{"formula": "Ba2FePdO6", "sg": "Fm-3m", "xc": "r²SCAN+U", "elastic tensor component C11 [GPa]": 233, "elastic tensor component C12 [GPa]": 114, "elastic tensor component C44 [GPa]": 92.7}
{"formula": "TiSnSb", "sg": "No. 70", "xc": "r²SCAN", "elastic tensor component C44 [GPa]": 47.2, "elastic tensor component C55 [GPa]": 61.8, "elastic tensor component C66 [GPa]": 51.1}